With optB88-vdW//rev-vdW-DF2, we obtain for the elementary step MoF2* + H* → MoF* + HF* on hexagonal MoSi2(10-11) with Si termination (remark: this method puts whole depositions too far uphill) a reaction energy (each species adsorbed separately) of 0.98 eV.
Calculations on gaseous ZrMeCl3 (name: trichloro(methyl)zirconium) with binary-encounter-Bethe (BEB) theory on Hartree-Fock orbitals with an ωB97M-V threshold (remark: not checked against measurements; Hartree-Fock's electronic state may differ from DFT's) yield a peak total electron-impact ionization cross section of 15.5 Å² and an electron energy at the peak of the ionization cross section of 73 eV.
With ωB97M-V/SMD//B3LYP-D4 with no outer waters, we obtain for [Ni(C3H4N2)(OH)(H2O)4]⁺(aq) (octahedral, triplet, ligand bound by 1 ring N, protonated at ring N; ligand, in any protonation state: pyrazole) a Wiberg bond order from Ni to the ligand's ring N of 0.22, a Wiberg bond order from Ni to hydroxide of 0.27, a lowest Wiberg bond order from Ni to water of 0.13 and a highest Wiberg bond order from Ni to water of 0.14.
With transition-state theory on rev-vdW-DF2//r2SCAN+rVV10, we obtain for dichlorobis(cyclopentadienyl)hafnium adsorbed on bare (110) face of tungsten (1.13 nm² surface unit cell, gas-phase pressure of 10 Pa) (remark: this method missed its lab check on desorption; the adsorbed molecule has a nearly broken bond) a log10 of the equilibrium fractional coverage by the intact molecule, ignoring reactions (250 °C) of 0.0.
Calculations on boron at the symmetric [-111] tilt boundary Σ7 (321) of bcc molybdenum (interstitial dopant, areal concentration 1.08×10¹⁸ m⁻²) with r2SCAN + Landauer transport (remark: this method missed its lab check on pure metals' clean boundaries; may not be converged) yield a specific resistance added to the clean boundary's of -0.006 fΩ m², a specific resistance of 0.761 fΩ m², a mean electron reflection probability of 47.6 % and a Landauer conductance per area of 0.6253 ×10¹⁵ S/m².
With transition-state theory on HSE06-D3(BJ)//r2SCAN+rVV10, we obtain for the reaction O-[C8H11O2Si]* + Ru(EtCp)2 → O-Ru(EtCp)* + [C8H11O2Si]EtCp (Ru(EtCp)2 = bis(ethylcyclopentadienyl)ruthenium) at a full inhibitor layer of trimethoxy(phenyl)silane (bound by SiPh(OMe)3 + H* → SiC8H11O2* + CH4O; 2.1 per nm²) on amorphous SiO2 film surface with an areal OH density of 4.1/nm² (1.45 nm² surface unit cell, gas-phase pressure of 10 Pa) (remark: not checked against measurements; a higher saddle may lie on the way; from a constrained structure, not a true saddle; one patch of a glass that a learned potential made; the separated products may be too high; the slab has a lower form; with estimated vibrations) a log10 of the net rate per site in s⁻¹, ignoring competing reactions (150 °C) of -45.6, a log10 of the net rate per site in s⁻¹, ignoring competing reactions (250 °C) of -37.6 and a log10 of the net rate per site in s⁻¹, ignoring competing reactions (350 °C) of -32.0.
With r²SCAN, we obtain for a freestanding 0.9-nm-thick (0001)-oriented thin film of Pd2Si [#189] (5 atomic planes, top and bottom Pd/Si-terminated and truncated 1.75 Å above the next Pd/Si plane) a relaxed interlayer spacing (layers 1 and 2 from the top) of 1.600 Å, a relaxed interlayer spacing (layers 2 and 3 from the top) of 1.769 Å and a relaxed interlayer spacing (layers 3 and 4 from the top) of 1.769 Å.
Calculations on the band of the antisymmetric deformation of CH3 bonded to N (the lower in wavenumber of 2 such; 2 modes per cell) at the reacting site before the step NMe2* + H* → HNMe2 (earlier: HNMe2 dissociates at a bond to H) on bare Ru(0001) (1.0 nm² cell) with rev-vdW-DF2 (remark: not checked against measurements) yield an infrared intensity (per cell, field normal to the surface) of 0.0 km/mol.